First-principles data

Gd-substituted wurtzite Al0.83Sc0.17N (16.7% cation-site substitution), fully relaxed, one Al32Sc8Gd8N48 SQS, uniform switching through the layered hexagonal (P6_3/mmc) structure by DFT-r2SCAN -> half of the polarisation reversal 2P_s along the c-axis 109.0 μC cm⁻²
wurtzite GaN with B on 4.17% of the cation sites, (0001) film at 0% biaxial strain, one quasi-random Ga46B2N48 cell, uniform polarization reversal through the layered hexagonal structure by r2SCAN+rVV10 -> half of the polarisation reversal 2P_s along the c-axis 136.5 μC cm⁻², average anion displacement during polarization switching, measured against the cations 1.267 angstrom, effective anion charge averaged over the switching path -2.97 e
Y-substituted wurtzite Ga0.75Sc0.25N (4.17% cation-site substitution), fully relaxed, one Ga34Sc12Y2N48 SQS, uniform switching through the layered hexagonal (P6_3/mmc) structure by DFT-PBEsol -> half of the polarisation reversal 2P_s along the c-axis 117.5 μC cm⁻²
B-substituted wurtzite Ga0.75Sc0.25N (8.33% cation-site substitution), fully relaxed, one Ga32Sc12B4N48 SQS, uniform switching through the layered hexagonal (P6_3/mmc) structure by DFT-r2SCAN -> half of the polarisation reversal 2P_s along the c-axis 126.2 μC cm⁻²
B-substituted wurtzite Al0.67Sc0.33N (8.33% cation-site substitution), fully relaxed, one Al28Sc16B4N48 SQS, uniform switching through the layered hexagonal (P6_3/mmc) structure by r2SCAN+rVV10 -> half of the polarisation reversal 2P_s along the c-axis 99.0 μC cm⁻², average anion displacement during polarization switching, measured against the cations 0.915 angstrom, effective anion charge averaged over the switching path -3.03 e
Zn-substituted wurtzite Al0.67Sc0.33N, 12.5% on cation sites, with 4.17% of N sites vacant to compensate, fully relaxed, one Al26Sc16Zn6N46 SQS, uniform switching through the layered hexagonal (P6_3/mmc) structure by DFT-PBEsol -> half of the polarisation reversal 2P_s along the c-axis 84.0 μC cm⁻²
Mg-substituted wurtzite ZnO (33.3% cation-site substitution), biaxially strained (0%) (0001) film, single Zn32Mg16O48 SQS, coherent polarization reversal through the layered hexagonal phase by DFT-r2SCAN -> half of the polarisation reversal 2P_s along the c-axis 82.2 μC cm⁻²
wurtzite AlN with Sc on 50% of the cation sites, (0001) film at 0% biaxial strain, one quasi-random Al24Sc24N48 cell, uniform polarization reversal through the layered hexagonal structure by DFT-r2SCAN -> half of the polarisation reversal 2P_s along the c-axis 86.4 μC cm⁻²